| formula | method | remark | result |
|---|---|---|---|
| Σ3 (110) twist grain boundary in fcc Ir | r2SCAN | this method missed its lab check | grain boundary energy 1.290 J/m²; excess volume per area 0.36 Å |
| (101̄2) twin in MoP (WC prototype) | RPBE | not checked against measurements | grain boundary energy 1.189 J/m² |
| the Σ5 (001) twist grain boundary in rock-salt TiN | PBEsol | not checked against measurements | grain boundary energy 2.429 J/m² |
| fcc Ag Σ51(117)[11̄0] STGB | RPBE | the same calculation in r2SCAN missed its lab check | grain boundary energy 0.350 J/m² |
| asymmetric 48.6° grain boundary (2 -5 0)/(-14 -1 8) (Σ87) in CsCl-type NiAl | PBEsol | not checked against measurements | grain boundary energy 1.33 J/m² |
| C11b WSi₂ (102)[010] symmetric tilt grain boundary | PBEsol | not checked against measurements; a lower structure may exist | grain boundary energy 2.029 J/m² |
| the Σ65 (740)[001] symmetric tilt grain boundary in fcc Al | r2SCAN | this method missed its lab check | grain boundary energy 0.665 J/m²; excess volume per area 0.47 Å |
| symmetric Σ29 (423) [112̄] tilt boundary in fcc copper | RPBE | the same calculation in r2SCAN missed its lab check | grain boundary energy 0.783 J/m² |
| asymmetric 35.4° grain boundary (1 -4 1)/(-11 -4 5) (Σ27) in L12 Al3Sc | r2SCAN | not checked against measurements | grain boundary energy 1.17 J/m² |
| Σ17 (530)[001] symmetric tilt grain boundary in bcc Ta | r2SCAN | this method missed its lab check | grain boundary energy 1.417 J/m²; excess volume per area 0.20 Å |
| the Σ3 (441)/(225)[1-10] asymmetric tilt grain boundary in fcc Rh | PBEsol | the same calculation in r2SCAN missed its lab check | grain boundary energy 0.793 J/m² |
| the Σ3 (110)/(114)[1-10] asymmetric tilt grain boundary in CsCl-type RhAl | RPBE | not checked against measurements | grain boundary energy 1.230 J/m² |
| Σ21 (541)[-111] symmetric tilt grain boundary in bcc Nb | PBEsol | the same calculation in r2SCAN missed its lab check; may depend on the cell's size | grain boundary energy 0.995 J/m² |
| the asymmetric 56° grain boundary (-7 -3 2)/(-3 -1 6) in θ-CuAl2 | r2SCAN | not checked against measurements | grain boundary energy 0.41 J/m² |
| the asymmetric 33.6° grain boundary (-2 -13 5)/(-3 -3 2) (Σ33) in CsCl-type RuAl | PBEsol | not checked against measurements | grain boundary energy 1.67 J/m² |
| Σ3 (22-1)/(001)[1-10] asymmetric tilt grain boundary in fluorite CoSi2 | r2SCAN | not checked against measurements; a lower structure may exist | grain boundary energy 0.881 J/m²; excess volume per area 0.11 Å |
| Σ9 (110) twist grain boundary in bcc W | PBEsol | the same calculation in r2SCAN missed its lab check | grain boundary energy 1.514 J/m² |
| symmetric tilt grain boundary in hcp Ti with tilt axis [12̄10] and grain boundary plane (202̄3) | r2SCAN | this method missed its lab check | grain boundary energy 0.677 J/m²; excess volume per area 0.05 Å |
| asymmetric 35° grain boundary (4 -7 7)/(-8 -3 3) in D022 Al3Ti | RPBE | not checked against measurements | grain boundary energy 1.3 J/m² |
| Σ5 (210)[001] symmetric tilt grain boundary in bcc Mo | r2SCAN | this method missed its lab check | grain boundary energy 2.16 J/m²; excess volume per area 0.24 Å |
| Σ3 (112)[1-10] symmetric tilt grain boundary in rock-salt ZrN | PBEsol | not checked against measurements | grain boundary energy 2.431 J/m² |
| Σ43 (335)[1-10] symmetric tilt grain boundary in fluorite NiSi2 | PBEsol | not checked against measurements | grain boundary energy 0.886 J/m² |
| the asymmetric 44.4° grain boundary (1 -11 5)/(-1 -1 1) (Σ21) in CsCl-type IrAl | PBEsol | not checked against measurements | grain boundary energy 1.5 J/m² |
| symmetric tilt grain boundary in hcp Os with tilt axis [12̄10] and grain boundary plane (101̄6) | r2SCAN | this method missed its lab check | grain boundary energy 2.12 J/m²; excess volume per area 0.33 Å |
| Σ13(320)[001] symmetric tilt GB in fcc Au | r2SCAN | this method missed its lab check | grain boundary energy 0.376 J/m²; excess volume per area 0.27 Å |
| Σ7 (41-50)[0001] symmetric tilt grain boundary in hcp Hf | PBEsol | the same calculation in r2SCAN missed its lab check; a lower structure may exist; may depend on the cell's size; the boundary is a wide layer | grain boundary energy 0.725 J/m² |
| the Σ37 (43-70) twin boundary in WC-type TaN | RPBE | not checked against measurements | grain boundary energy 1.883 J/m² |
| (1̄21)-oriented twin boundary within monoclinic HfO₂ | PBEsol | not checked against measurements | grain boundary energy 1.530 J/m² |
| [11̄00]-tilt (112̄8) symmetric grain boundary in hexagonal close-packed zirconium | PBEsol | the same calculation in r2SCAN missed its lab check; may depend on the cell's size; the boundary is a wide layer | grain boundary energy 0.614 J/m² |